First-principles data

amorphous SiO2 film surface with an areal OH density of 4.1/nm², RuO4 adsorbed on a full inhibitor layer of butyltrihydroxysilane (bound by Si(nBu)(OH)3 + H* → SiC4H11O2* + H2O; 2.8 per nm²), less one molecule per cell,, 1.45 nm² slab cell, gas phase at 10 Pa; transition-state theory on rev-vdW-DF2//r²SCAN+rVV10 (remark: not checked against measurements; one patch of a glass that a learned potential made; the slab has a lower form; with estimated vibrations); log10 of the equilibrium fractional coverage by the intact molecule at 250 °C, ignoring reactions: -7.2
NH2/NH-terminated amorphous Si3N4 (4.3 NH2/nm², 4.3 NH/nm²), MoCl5 adsorbed on a full inhibitor layer of benzenethiol (bound by PhSH + NH2* → C6H5S* + NH3; 3.4 per nm²), less one molecule per cell,, 1.16 nm² slab cell, gas phase at 10 Pa; transition-state theory on HSE06-D3(BJ)//r²SCAN+rVV10 (remark: not checked against measurements; one patch of a glass that a learned potential made; the slab has a lower form; with estimated vibrations); log10 of the equilibrium fractional coverage by the intact molecule at 400 °C, ignoring reactions: -4.5
clean (110) facet of W, MoOCl4 adsorbed on a full inhibitor layer of butanethiol (bound by BuSH → C4H9* + S* + ½ H2; 2.7 per nm²), 1.48 nm² slab cell, gas phase at 10 Pa; transition-state theory on r²SCAN+rVV10 (remark: not checked against measurements; the inhibitors move aside, over an unknown barrier; with estimated vibrations); log10 of the equilibrium fractional coverage by the intact molecule at 400 °C, ignoring reactions: 0.0
clean (0001) facet of Ru, trichloro(cyclopentadienyl)hafnium adsorbed on a full inhibitor layer of acetylacetone (enol) (bound by Hacac → C5H7O2* + ½ H2; 2.5 per nm²), less one molecule per cell,, 1.57 nm² slab cell, gas phase at 10 Pa; transition-state theory on optB88-vdW//r²SCAN+rVV10 (remark: not checked against measurements; with estimated vibrations); log10 of the equilibrium fractional coverage by the intact molecule at 250 °C, ignoring reactions: -3.5